First-principles data

Compound; Space group; Case; Method; Lowest optical phonon at the zone centre (negative if imaginary) [cm⁻¹]
orthorhombic Ag5PS4I2; Amm2, orthorhombic; -1% biaxial strain in the (001) plane; PET-OMat-S (machine-learned potential); 13.60
TiSi2; Fm-3m; -; MACE-MPA-0 (machine-learned potential); 217.7
rhombohedral NaBiS2; R-3m, rhombohedral; -; MACE-MPA-0 (machine-learned potential); 89.33
tetragonal MgGeO3; P4mm, tetragonal; -; DFT (LDA); -84.33
tetragonal LaFeSi; P4/nmm, tetragonal; -1.5% uniaxial strain along [001]; DFT-PBEsol; 98.31
orthorhombic Ca2Zr2SSe5; Amm2, orthorhombic; -; SevenNet-l3i5 (machine-learned potential); -95.77
orthorhombic Pt2NiAg2Cu7; Pmmm, orthorhombic; -; SevenNet-0 (machine-learned potential); 56.57
HfZrSe4; I-4m2; at 3 GPa; DFT-PBEsol; 51.85
orthorhombic VGeSi; F222, orthorhombic; -; PET-OMat-S (machine-learned potential); 129.6
tetragonal Pt2Si; I4/mmm, tetragonal; +1.5% uniaxial strain along [001]; CHGNet 0.3.0 (machine-learned potential); 84.71
CsLaSb2O7; P4/mmm; -; SevenNet-l3i5 (machine-learned potential); 42.92
orthorhombic PdNi2; Immm, orthorhombic; -; SevenNet-l3i5 (machine-learned potential); 138.7
tetragonal BaSrNb2O6; P4/mmm, tetragonal; -; SevenNet-l3i5 (machine-learned potential); 58.82
rhombohedral Li8GeO6; R-3, rhombohedral; -; DFT-PBEsol; 204.6
rhombohedral Ga2PAs; R3m, rhombohedral; on the lattice of In2PAs; GFN1-xTB (tight binding); 65.90
monoclinic ZrSi5N8; Pm, monoclinic; -; MACE-MPA-0 (machine-learned potential); 40.12